Relaxed structures from a DFT study of MgZnO2 (Pmc21) with Mo on 6.25% of the Zn sites (1.3×10²¹ cm⁻³); ordered alloy, periodic array of neutral dopants, at the undoped r2SCAN lattice

They can include metastable forms, forms that only their symmetry keeps from distorting, and reference structures, such as a clean host or a free molecule. Many lattices were held, and may come from another functional.

A doped cell (16 Mg, 1 Mo, 32 O and 15 Zn atoms, net moment 1 μB), relaxed in r2SCAN on the undoped crystal's lattice:
64
Lattice="6.5291 5.614 5.1527 -6.5291 -5.614 5.1527 6.5291 -5.614 -5.1527" pbc="T T T"
Mg 3.257 -6.576 -2.56
Zn 4.808 -3.715 -2.603
Mo 8.161 -3.871 -2.241
O 3.252 -4.705 -1.964
O 6.424 -4.741 -1.915
Mg 0.03 -10.256 0.009
Zn 1.632 -7.485 0.026
Mg 0.017 -4.643 0.003
Mg 3.248 -4.643 0.003
Zn 1.632 -1.867 0.013
Zn 4.905 -1.865 0.007
Zn 8.161 -1.807 -0.003
Mg 6.454 -4.711 0.09
O 8.161 -3.779 0.358
O -0.004 -6.517 0.584
O 3.268 -6.517 0.584
O 1.632 -3.74 0.61
O 4.87 -3.742 0.613
O -0.005 -0.901 0.589
O 3.269 -0.901 0.589
O 6.532 -0.915 0.618
O 9.79 -0.915 0.618
O 1.632 -9.345 0.763
Mg -0.023 -6.527 2.541
Mg 3.287 -6.527 2.541
Zn 8.161 -3.74 2.501
Mg -0.017 -1.005 2.546
Mg 3.281 -1.004 2.546
Zn 4.986 1.899 2.549
Mg -3.269 -6.579 2.616
Zn -1.632 -3.744 2.605
Zn 1.632 -3.736 2.598
Zn 4.896 -3.744 2.605
Mg 6.537 -0.962 2.593
Zn 8.161 1.87 2.57
O 1.632 -7.434 3.099
O -1.613 -7.474 3.168
O -3.296 -4.686 3.169
O 0 -4.689 3.195
O 3.265 -4.689 3.195
O 6.561 -4.686 3.169
O -1.64 -1.863 3.17
O 4.904 -1.863 3.17
O 8.161 -1.897 3.164
O 1.632 -1.835 3.174
O 3.369 0.873 3.237
O 6.542 0.909 3.188
Mg -0.004 -4.659 5.159
Mg 3.268 -4.659 5.159
Mg -3.295 -4.642 5.162
Zn -1.636 -1.875 5.155
Zn 1.632 -1.87 5.169
Zn 4.901 -1.875 5.155
Mg 3.34 0.903 5.242
Zn 4.889 3.749 5.16
O -1.648 -3.762 5.736
O 1.632 -3.759 5.739
O 4.912 -3.762 5.736
O -0.009 -0.949 5.801
O 3.273 -0.949 5.801
O 4.924 1.872 5.765
Mg 0.004 -0.965 7.769
O -1.651 -1.86 8.32
O 1.632 -1.874 8.334

A doped cell (16 Mg, 1 Mo, 32 O and 15 Zn atoms, net moment 3 μB), relaxed in r2SCAN on the undoped crystal's lattice:
64
Lattice="6.5291 5.614 5.1527 -6.5291 -5.614 5.1527 6.5291 -5.614 -5.1527" pbc="T T T"
Zn 4.783 -3.716 -2.607
Mg 3.266 -6.581 -2.539
Mo 8.01 -3.826 -2.235
O 3.232 -4.707 -1.957
O 6.317 -4.848 -1.941
Zn 1.634 -7.507 0.034
Mg 0.009 -4.653 0.014
Mg 3.229 -4.649 0.006
Zn 1.649 -1.872 0.011
Zn 4.901 -1.859 0.013
Zn 8.181 -1.787 0.033
Mg 6.395 -4.749 0.069
O 8.103 -3.788 0.203
O 0.017 -6.53 0.608
O 3.269 -6.531 0.578
O 1.621 -3.743 0.616
O 4.848 -3.739 0.612
O 0.002 -0.919 0.581
O 3.269 -0.898 0.608
O 6.536 -0.912 0.62
O 9.811 -0.91 0.643
O 1.577 -9.388 0.792
Mg 3.354 -6.518 2.538
Zn 8.153 -3.743 2.514
Mg -0.033 -1.072 2.533
Mg -3.244 -6.57 2.6
Mg 0.036 -6.543 2.57
Zn -1.643 -3.783 2.603
Zn 1.647 -3.736 2.602
Zn 4.89 -3.706 2.602
Mg 3.273 -0.934 2.57
Mg 6.536 -0.95 2.595
Zn 4.982 1.917 2.554
Zn 8.154 1.872 2.571
O -1.587 -7.472 3.167
O 1.744 -7.398 3.153
O -3.318 -4.689 3.187
O 0.011 -4.696 3.194
O 3.281 -4.68 3.194
O 6.552 -4.675 3.159
O -1.653 -1.911 3.173
O 8.157 -1.903 3.168
O 1.642 -1.835 3.173
O 4.895 -1.827 3.177
O 6.545 0.914 3.199
O 3.353 0.984 3.183
Mg -0.007 -4.655 5.159
Mg 3.26 -4.661 5.157
Mg 6.516 -4.663 5.153
Mg -3.306 -4.641 5.189
Zn -1.631 -1.891 5.151
Zn 1.64 -1.869 5.167
Zn 4.907 -1.86 5.163
Mg 3.322 0.93 5.175
Zn 4.892 3.737 5.157
O -1.649 -3.768 5.734
O 1.63 -3.757 5.738
O 4.892 -3.751 5.731
O -0.007 -0.967 5.807
O 3.273 -0.916 5.78
O 4.907 1.861 5.766
Mg 0.042 -0.96 7.77
O 1.667 -1.87 8.332
O -1.599 -1.841 8.329

A doped cell (16 Mg, 1 Mo, 32 O and 15 Zn atoms, net moment 3.9 μB), relaxed in r2SCAN on the undoped crystal's lattice:
64
Lattice="6.5291 5.614 5.1527 -6.5291 -5.614 5.1527 6.5291 -5.614 -5.1527" pbc="T T T"
Zn 4.934 -3.741 -2.584
Mg 3.279 -6.547 -2.536
Mo 8.161 -3.461 -2.53
O 6.485 -4.806 -1.964
O 3.272 -4.671 -1.975
Zn 1.632 -7.474 -0.004
Mg 6.511 -4.707 -0.005
Mg 3.268 -4.634 -0.012
Zn 1.632 -1.886 0.001
Zn 4.91 -1.878 0.005
Zn 8.161 -1.785 0.121
O 8.161 -3.737 0.475
O 1.632 -9.408 0.591
O -0.001 -6.513 0.572
O 3.266 -6.513 0.572
O 1.632 -3.761 0.598
O 4.911 -3.759 0.587
O -0.001 -0.938 0.594
O 3.265 -0.938 0.594
O 6.504 -0.898 0.65
O 9.819 -0.898 0.65
Mg -0.058 -6.522 2.546
Mg 3.322 -6.522 2.546
Zn 8.161 -3.741 2.525
Mg -3.28 -6.587 2.588
Zn 1.632 -3.781 2.588
Zn -1.662 -3.746 2.574
Zn 4.926 -3.746 2.574
Mg -0.006 -1.026 2.562
Mg 3.271 -1.026 2.562
Mg 6.515 -0.933 2.616
Zn 4.86 1.873 2.569
Zn 8.161 1.863 2.568
O -1.645 -7.468 3.176
O -3.296 -4.704 3.165
O -0.034 -4.672 3.18
O 3.298 -4.672 3.18
O 6.56 -4.704 3.165
O -1.647 -1.884 3.174
O 1.632 -1.898 3.164
O 4.911 -1.884 3.174
O 8.161 -1.87 3.154
O 3.309 0.808 3.189
O 6.522 0.943 3.178
O 1.632 -7.169 3.283
Mg -3.249 -4.688 5.14
Mg 6.514 -4.688 5.14
Zn 1.632 -1.887 5.149
Mg 3.283 0.907 5.148
Mg 6.525 0.98 5.14
Mg -0.007 -4.657 5.153
Mg 3.272 -4.657 5.153
Zn -1.629 -1.881 5.156
Zn 4.894 -1.881 5.156
Zn 4.883 3.736 5.157
O -1.641 -3.761 5.731
O 1.632 -3.769 5.731
O 4.906 -3.761 5.731
O 4.882 1.855 5.739
O 0.005 -0.945 5.777
O 3.26 -0.945 5.777
Mg 0.016 -0.973 7.741
O -1.62 -1.854 8.328
O 1.632 -1.878 8.325

A doped cell (16 Mg, 1 Mo, 32 O and 15 Zn atoms, net moment 3.9 μB), relaxed in r2SCAN on the undoped crystal's lattice:
64
Lattice="6.5291 5.614 5.1527 -6.5291 -5.614 5.1527 6.5291 -5.614 -5.1527" pbc="T T T"
Zn 4.912 -3.751 -2.576
Mo 8.51 -3.743 -2.533
O 3.256 -4.682 -1.984
O 6.512 -4.71 -1.965
Mg -0.003 -10.265 0.011
Zn 1.627 -7.399 -0.035
Mg 6.529 -4.667 -0.013
Mg 3.275 -4.631 -0.018
Zn 1.619 -1.869 0.019
Zn 4.91 -1.872 0.001
Zn 8.147 -1.832 -0.016
O 8.192 -3.747 0.507
O 1.614 -9.286 0.583
O -0.029 -6.497 0.558
O 3.271 -6.499 0.576
O 1.637 -3.753 0.588
O 4.911 -3.751 0.59
O 0.002 -0.904 0.61
O 3.267 -0.903 0.587
O 6.526 -0.916 0.614
O 9.783 -0.917 0.592
Mg 3.277 -6.565 2.546
Mg -0.075 -6.523 2.524
Zn 8.155 -3.715 2.536
Mg -3.281 -6.602 2.636
Zn 1.625 -3.784 2.578
Zn 4.918 -3.788 2.576
Zn -1.624 -3.712 2.608
Mg 3.278 -1.082 2.555
Mg 0.013 -0.952 2.581
Mg 6.512 -0.941 2.583
Mg 9.8 -0.934 2.565
Zn 4.869 1.904 2.555
Zn 8.154 1.869 2.565
O 1.558 -7.361 3.115
O -3.282 -4.691 3.145
O 8.162 -1.844 3.134
O -1.637 -7.482 3.175
O -0.02 -4.689 3.188
O 3.274 -4.705 3.176
O 6.57 -4.693 3.185
O 1.624 -1.904 3.168
O 4.923 -1.919 3.159
O -1.635 -1.838 3.166
O 6.506 0.942 3.153
O 3.414 0.674 3.37
Mg 3.266 -4.658 5.146
Mg -3.268 -4.639 5.123
Zn 4.884 -1.887 5.143
Mg 6.526 0.992 5.121
Mg 0.003 -4.665 5.154
Zn -1.626 -1.855 5.155
Zn 1.632 -1.882 5.156
Zn 4.897 3.755 5.161
Mg 3.324 0.879 5.319
O -1.628 -3.751 5.708
O 1.632 -3.765 5.733
O 4.896 -3.762 5.739
O 3.264 -0.99 5.835
O 0.012 -0.915 5.768
O 4.92 1.883 5.775
Mg 0.018 -0.95 7.737
O 1.617 -1.878 8.344
O -1.613 -1.828 8.333
